Computed values

We ran r2SCAN meta-GGA on Mn substituting for Ni at the Σ5 (210)[001] symmetric tilt grain boundary in CsCl-type NiAl (substituting for Ni 0.3 Å from the boundary plane, one solute atom per 0.73 nm²) (remark: not checked against measurements) and found that its segregation energy from a substitutional site in bulk NiAl (negative if bound) is -0.54 eV.